First-principles data

Al2CTa3 (space group No. 213), point defect S_i
functional: DFT-r2SCAN
remark: with one C atom pushed out of its site, with the framework broken
interstitial sulfur binding energy: -3.56 eV

Pt2NiSn (space group I4/mmm)
functional: DFT (LDA)
magnetic moment per atom: 0.0 μB per atom

Cd2O8Ti3 (space group No. 12)
functional: DFT-r2SCAN
D_calc: 5.27 g cm⁻³
decomposition energy (negative if stable): 12 meV per atom
E_coh: 5.71 eV atom⁻¹

K2Zn(NH2)4 (space group P21/c)
functional: derived from HSE06, and from the study of self-trapping (r2SCAN, with the carrier's self-interaction removed)
calculated band-gap energy reduced by the depth of the small hole polaron level: 1.96 eV